Formula  Symmetry  System  Theory  Remark  Result
Fe5Co2Pt2Ni  P4/mmm  Ag substituting for Fe (next to 4 Fe, 4 Ni and 4 Pt), 20% Ag  GGA-PBEsol  -  cell length a 2.715 Å; average distance from the dopant site to its 12 nearest neighbors 2.759 Å; per-atom volume change ΔV/V0 4.074 %
ordered Cd0.5Zn0.5Te0.75Se0.25  Fmm2, no. 42  -  Stillinger-Weber (force field)  -  volume per atom 29.5 Å^3/atom
C3Cd2MgN6  C2/m, no. 12  (010) surface, 10.3 Å film  GGA-PBEsol  -  specific surface energy 0.52 J m⁻²
MoS4Zr  Pmmn, no. 59  -  PBE+D3(BJ)  -  volume per atom 19.0 Å^3/atom
rock salt MnO  -  (001) surface, 8.7 Å film  GGA-PBEsol  not the ground state  total magnetic moment per atom 2.35 μB/atom
Ta  -  (110) thin film, about 14 Å thick, with W for the outermost Ta  r²SCAN  -  density of states within about 0.2 eV of the Fermi energy 1.105 states/eV per atom
ZrV2  I41/amd  Hf substituting for Zr, under -1.2% of biaxial strain in the (001) plane, 1 in 8  BLYP  -  density of states within about 0.4 eV of the Fermi energy 1.684 states/eV per atom
CuTi  P-6m2, no. 187  (11-20) surface, 5.3 Å film  MACE-MPA-0 (machine-learned potential)  -  specific surface energy 1.45 J m⁻²
Ge4Hf4ScSi4Zr3  Cm, no. 8  -  GGA-PBEsol  -  ΔHf -0.88 eV per atom
antifluorite Mg2Si  -  (111) surface, 7.3 Å film  RPBE  -  IP 3.31 eV
Cd4ZnTe5  Imm2  (100) surface, 9.2 Å film  GGA-PBEsol  doubtful: it includes the strain energy of another functional's geometry  specific surface energy 0.31 J m⁻²
S3TaTl  Pnma, no. 62  (010) surface, 5.2 Å film  PET-OMat-S (machine-learned potential)  -  specific surface energy 0.27 J m⁻²
HfTiSe4  P-3m1  neutral Ti vacancy, 24-atom cell  PBE+D3(BJ)  -  avg. 1NN radial relaxation around the defect (+ outward, − inward) -0.017 Å; displacement d_max of the most displaced host atom 0.087 Å
NbSe4W  Pmn21, no. 31  2D sheet, 2 layers  LDA  -  density of states within about 0.2 eV of the Fermi energy 0.402 states/eV per atom
MoTi  Cmmm, no. 65  (010) surface, 13.9 Å film  GGA-PBEsol  -  work function φ 4.72 eV
NbPS4  I-4, no. 82  (100) surface, 8.4 Å film  GGA-PBEsol  doubtful: the cells may differ in a second way, such as a distortion that only some of them made, so their differences needn't come from the stated change  specific surface energy 0.26 J m⁻²
AsAuCu2S2Se2  Cmm2, no. 35  -  PBE+D4  -  ΔHf -0.07 eV per atom
Ta6AlSiC4  P-6m2  neutral Ta vacancy (site 2 of 3), 48-atom cell, from the pure elements  r2SCAN+rVV10  doubtful: it includes the strain energy of another functional's geometry  E_form 3.44 eV
ordered In0.5Ga0.5Se  Cm, no. 8  2D sheet, 4 layers  r2SCAN+rVV10  -  energy of cleavage 0.39 J m⁻²
NiPt  R-3m  (10-10) surface, 3.8 Å film  LDA  doubtful  total magnetic moment per atom 0.42 μB/atom
B2CoFeNi2  Fmm2, no. 42  -  GGA-PBEsol  -  total magnetic moment per atom 0.44 μB/atom
Ge2OSe7Sn2  -  2D sheet  PW91  -  calculated energy gap 0.00 eV
ordered PbS0.6Te0.4  R-3m, no. 166  -  MACE-MPA-0 (machine-learned potential)  -  K0 43 GPa
FeNi2  I4/mmm, no. 139  (001) surface, 5.3 Å film  PET-OMat-S (machine-learned potential)  -  specific surface energy 2.30 J m⁻²